Simulation summary

r²SCAN run on W₃PoTe₁₂O₄₈ [P1̄, no. 2], temperature: 300, carriers: electrons, doping: 19 finished: ħω_po = 59 meV, longitudinal elastic constant supplied to AMSET = 246 GPa